At the r²SCAN level, ordered Rb₁.₅Na₀.₅MgPb in Pm shows a calculated fundamental gap including spin–orbit effects of 0.00 eV. According to r²SCAN, Ba₂Pt in Fm3̄m has a calculated fundamental gap including spin–orbit effects of 0.00 eV. According to r²SCAN+rVV10, Cs₄La₃CeTe₈ in R3̄m has a calculated fundamental gap including spin–orbit effects of 0.99 eV. At the r²SCAN level, Ag₅Au₃ in I4̄m2 shows a calculated fundamental gap including spin–orbit effects of 0.00 eV. According to HSE, ordered Mg₀.₁₂₅Zn₀.₈₇₅O in Cm has a calculated fundamental gap including spin–orbit effects of 2.81 eV. At the r²SCAN level, MgZn3Sb3 in R-3 shows a calculated fundamental gap including spin–orbit effects of 0.00 eV. According to r²SCAN, TaPt₃Cu in C2/c has a calculated fundamental gap including spin–orbit effects of 0.00 eV. At the r²SCAN level, Ta₃RuN in Cmcm shows a calculated fundamental gap including spin–orbit effects of 0.00 eV. At the HSE level, calcium bismuth tantalate in Cmc2₁ shows a calculated fundamental gap including spin–orbit effects of 4.04 eV and a calculated smallest direct gap including spin–orbit coupling (SOC) of 4.07 eV. At the r²SCAN+U level, CaU₃Ti₈O₂₄ in P1̄ shows a calculated fundamental gap including spin–orbit effects of 1.08 eV. According to r²SCAN, HfPt₂Zn in Fm3̄m has a calculated fundamental gap including spin–orbit effects of 0.00 eV. According to r²SCAN, PrPdHg in P6̄2m (remark: 4f levels left out) has a calculated fundamental gap including spin–orbit effects of 0.00 eV. At the HSE level, AgZnBi in C2/m shows a calculated fundamental gap including spin–orbit effects of 0.00 eV. At the r²SCAN level, VW3Mo8 in Immm shows a calculated fundamental gap including spin–orbit effects of 0.00 eV. According to r²SCAN, Sc5Cu2Bi in I4/mcm has a calculated fundamental gap including spin–orbit effects of 0.00 eV. At the r²SCAN level, RuPd₂Pt₉ in P4/mmm shows a calculated fundamental gap including spin–orbit effects of 0.00 eV.